Computed values

Compound; Space group; Method; Result
Na4LaSc3Se8; R-3m; DFT (r2SCAN); "quadrupole coupling size (Sc) 3.51 MHz; highest NQR line (Sc) 0.672 MHz"
Ba6Ge2NF; P21/c; r2SCAN+rVV10; "quadrupole coupling size (N) 0.096 MHz; highest NQR line (N) 0.082 MHz; field gradient Vzz (F) 0.184 ×10²¹ V/m²; field gradient's asymmetry (F) 0.58"